DFT results

compound & space group & functional & density of states within about 0.4 eV of the Fermi level [states/eV per atom] \\
\hline
In5Ir2 & C2/c & LDA & 0.296 \\